bare W(110), reaction Hf(NMe2)4 → Hf(NMe2)3* + NMe2* (Hf(NMe2)4 = tetrakis(dimethylamido)hafnium) at a full inhibitor layer of diethyl disulfide (bound by Et2S2 → 2 C2H5S*; 2.7 per nm²), less one molecule per cell,, 1.48 nm² cell, gas at 10 Pa | transition-state theory on r2SCAN+rVV10 (remark: not checked against measurements; an unconfirmed saddle; the inhibitors move aside, over an unknown barrier; the product can fall back, so it assumes a further step that takes 1 s; the reference layer relaxed to a lower form; with estimated vibrations) | log10 of the net turnover frequency in s⁻¹ at 150 °C, neglecting competing reactions -12.4 | log10 of the net turnover frequency in s⁻¹ at 250 °C, neglecting competing reactions -13.9 | log10 of the net turnover frequency in s⁻¹ at 350 °C, neglecting competing reactions -14.8
amorphous SiO2 with 4.1 OH/nm², reaction O-H* + HfCl4 → O-HfCl3* + HCl at a full inhibitor layer of benzoic acid (bound by PhCOOH + OH* → C7H5O2* + H2O; 3.4 per nm²), less one molecule per cell,, 1.45 nm² cell, gas at 10 Pa | transition-state theory on rev-vdW-DF2//r2SCAN+rVV10 (remark: not checked against measurements; one patch of a glass that a learned potential made; the slab has a lower form; with estimated vibrations) | log10 of the net turnover frequency in s⁻¹ at 150 °C, neglecting competing reactions -0.3 | log10 of the net turnover frequency in s⁻¹ at 250 °C, neglecting competing reactions 0.8 | log10 of the net turnover frequency in s⁻¹ at 350 °C, neglecting competing reactions 0.5
Ru (0001), bare, reaction CH3S* → CH3* + S* at a full inhibitor layer of methanethiol (bound by MeSH → CH3S* + ½ H2; 6.3 per nm²), 1.57 nm² cell | transition-state theory on r2SCAN+rVV10 (remark: this method missed its lab check on layers' densities and losses; the product can fall back, so it assumes a further step that takes 1 s; the products may lie far above their lowest places; with estimated vibrations) | log10 of the net turnover frequency in s⁻¹ at 150 °C, neglecting competing reactions 1.3 | log10 of the net turnover frequency in s⁻¹ at 350 °C, neglecting competing reactions 0.6 | log10 of the net turnover frequency in s⁻¹ at 450 °C, neglecting competing reactions 0.4
amorphous HfO2 with 6.7 OH/nm², reaction O-H* + Hf(NMe2)4 → O-Hf(NMe2)3* + HNMe2 (Hf(NMe2)4 = tetrakis(dimethylamido)hafnium) at a full inhibitor layer of FC6H4NH2 (bound by FC6H4NH2 + OH* → C6H5NF* + H2O; 3.3 per nm²), 1.19 nm² cell, gas at 10 Pa | transition-state theory on optB88-vdW//r2SCAN+rVV10 (remark: not checked against measurements; a surface atom is drawn up, over an unknown barrier; from a constrained structure, not a true saddle; one patch of a glass that a learned potential made; the inhibitors move aside, over an unknown barrier; with estimated vibrations) | log10 of the net turnover frequency in s⁻¹ at 150 °C, neglecting competing reactions -7.3 | log10 of the net turnover frequency in s⁻¹ at 250 °C, neglecting competing reactions -6.9 | log10 of the net turnover frequency in s⁻¹ at 350 °C, neglecting competing reactions -6.7
bare TiN(100), reaction TiI4 → TiI3* + I* at a full inhibitor layer of aniline (bound by aniline → C6H6N* + ½ H2; 4.5 per nm²), 1.78 nm² cell, gas at 10 Pa | transition-state theory on rev-vdW-DF2//r2SCAN+rVV10 (remark: not checked against measurements; an unconfirmed saddle; the product can fall back, so it assumes a further step that takes 1 s; with estimated vibrations) | log10 of the net turnover frequency in s⁻¹ at 250 °C, neglecting competing reactions -22.9 | log10 of the net turnover frequency in s⁻¹ at 400 °C, neglecting competing reactions -20.8 | log10 of the net turnover frequency in s⁻¹ at 550 °C, neglecting competing reactions -19.5
Cu (111), bare, reaction Ru(tmm)(CO)3 → Ru(CO)3* + tmm* (Ru(tmm)(CO)3 = tricarbonyl(trimethylenemethane)ruthenium) at a full inhibitor layer of octylphosphonic acid (bound by OctPO3H2 → PC8H18O3* + ½ H2; 5.4 per nm²), 1.48 nm² cell, gas at 10 Pa | transition-state theory on r2SCAN+rVV10 (remark: not checked against measurements; a structure isn't fully relaxed; a surface atom is drawn up, over an unknown barrier; from a constrained structure, not a true saddle; its electronic state is in doubt; the final products' energy is unknown; the inhibitors move aside, over an unknown barrier; with estimated vibrations) | log10 of the net turnover frequency in s⁻¹ at 150 °C, neglecting competing reactions -52.9 | log10 of the net turnover frequency in s⁻¹ at 250 °C, neglecting competing reactions -42.9 | log10 of the net turnover frequency in s⁻¹ at 350 °C, neglecting competing reactions -36.0
amorphous Al2O3 with 7.2 OH per nm², reaction O-[C3H9Si]* + MoO2(acac)2 → O-MoO(acac)2(O[C3H9Si])* (MoO2(acac)2 = bis(acetylacetonato)dioxomolybdenum) at a full inhibitor layer of (dimethylamino)trimethylsilane (bound by SiMe3(NMe2) + H* → SiC3H9* + C2H7N; 2.7 per nm²), less one molecule per cell,, 1.11 nm² cell, gas at 10 Pa | transition-state theory on rev-vdW-DF2//r2SCAN+rVV10 (remark: not checked against measurements; an unconfirmed saddle; crowded by its periodic images; one patch of a glass that a learned potential made; the slab has a lower form; with estimated vibrations) | log10 of the net turnover frequency in s⁻¹ at 150 °C, neglecting competing reactions -19.1 | log10 of the net turnover frequency in s⁻¹ at 250 °C, neglecting competing reactions -16.1 | log10 of the net turnover frequency in s⁻¹ at 350 °C, neglecting competing reactions -14.1